Computed values

Calculations on LiHg2IO6 (R-3) with r²SCAN yield an electron mass (in the ab plane) of 0.29 m_e and an electron mass (along c) of 0.35 m_e.
With r²SCAN, we obtain for tetragonal CrFeNi (I4mm) a unscreened plasma energy of free electrons of 2.13 eV, a least unscreened plasma energy over polarisations of 1.83 eV, a lowest plasmon of 13.08 eV, a plasmonic quality −ε1/ε2 at 633 nm of 0.02, a sunlight absorbed by an opaque piece of 39 % and a daylight through a 10 nm film of 15 %.
With r²SCAN, we obtain for CaMgAmNbO6 (Pc) an effective density of valence states at 300 K of 1e+20 per cm³, a distance to the next valence band of its spin of 0.11 eV and a distance to the valence top of the other spin of 2.17 eV.
With r²SCAN+U, we obtain for CoCr3(PO4)4 (Pm) an electrons per atom (filled shells, O 2p) of 5.0 and a band centre from the valence band top (filled shells, O 2p) of -3.88 eV.
Calculations on hexagonal scandium monoxide (P6₃/mmc) with r²SCAN yield a bulk modulus of 191 GPa.
With HSE, we obtain for hexagonal Fr₅Pt₃N₃ (P6̄2m) a calculated band gap with spin-orbit coupling of 0.00 eV.
With r²SCAN+rVV10, we obtain for BiCuSe3 (C2/m) a band centre from the Fermi level (filled shells, Se 4p) of -3.37 eV.
Calculations on Hg3VSe2F6 (C2/m) with r²SCAN+U+rVV10 yield an other spins edge below the valence band top of 1.50 eV and an other spins edge above the conduction band bottom of 0.67 eV.
With r²SCAN+U+rVV10, we obtain for monoclinic FrTi₂Br₇ (P2₁/m) a mean Bader charge (Fr) of 0.88 e, a mean Bader charge (Ti) of 1.79 e and a mean Bader charge (Br) of -0.64 e.
Calculations on C4H12Cl4N2Pt (Cmce) with r²SCAN+rVV10 yield an energy above hull of 103 meV/atom, a cohesive energy of 3.89 eV/atom, a density of 2.72 g/cm³ and a formation energy with spin-orbit coupling of -0.414 eV/atom.
With r²SCAN, we obtain for tetragonal YSc₂Pt₃ (P4/mmm) an interband ε2 (3 eV) of 3.9 and an interband ε2 (5 eV) of 17.
Calculations on C16H28N2O10PtS4 (P-1) with r²SCAN+rVV10 yield an electron density of states mass of 2.7 m_e, an effective density of conduction states at 300 K of 1.1e+20 per cm³, a distance to the next conduction band of 0.83 eV, a hole mass of 9.7 m_e, a hole density of states mass of 9.5 m_e and an effective density of valence states at 300 K of 7.4e+20 per cm³.